Na$_{2}$HgSnS$_{4}$ (I$\bar{4}$); the Wannier-Mott model (on r2SCAN's masses and permittivity); Wannier-Mott exciton radius 11.5 Å; exciton binding energy E$_{b}$ (Wannier–Mott model) 0.135 eV
Nb$_{3}$CS$_{2}$ (R$\bar{3}$m); r2SCAN; total magnetic moment per atom 0.0 Bohr magnetons per atom
Cu2ZnGeS4 (Pc); r2SCAN+rVV10; total magnetic moment per atom 0.0 Bohr magnetons per atom
RhPS (P2$_{1}$3), temperature: 300; Boltzmann equation in r2SCAN; mean phonon thermal conductivity at 300 K calculated with the r2SCAN functional 42.5 W/m·K